Computed values

[PBEsol (partly with r²SCAN force constants) + T-matrix] 4H-carborundum (P6₃mc), substitutional O impurity at the C site, polytype: 4H, site: C (hexagonal), charge: +2 e (remark: not checked against measurements; the defect's scattering is probably a little low; a charged defect's resonance can depend on the cell's size): lowest phonon scattering resonance frequency (sharp or broad) from phase-shift analysis = 6.1 THz
[r²SCAN + T-matrix] c-boron nitride, Cu interstitial defect, in the q = +1 charge state (remark: not checked against measurements; the defect's scattering is probably a little low; a charged defect's resonance can depend on the cell's size): lowest phonon scattering resonance frequency (sharp or broad) from phase-shift analysis = 2.3 THz
[PBEsol (partly with r²SCAN force constants) + T-matrix] germanium, substitutional Mn impurity, neutral defect with 3 unpaired electrons (remark: not checked against measurements; leaves out scattering by the defect's spin or reorientation; from a small supercell, whose images affect the defect strongly; the host's gap nearly or wholly closes in this functional): lowest phonon scattering resonance frequency (sharp or broad) from phase-shift analysis = 1.4 THz
[PBEsol (partly with r²SCAN force constants) + T-matrix] aluminium nitride, substitutional Mn impurity at the Al site, neutral defect with 4 unpaired electrons (remark: not checked against measurements; leaves out scattering by the defect's spin or reorientation; sensitive to a small gap between the defect's levels): lowest phonon scattering resonance frequency (sharp or broad) from phase-shift analysis = 4.7 THz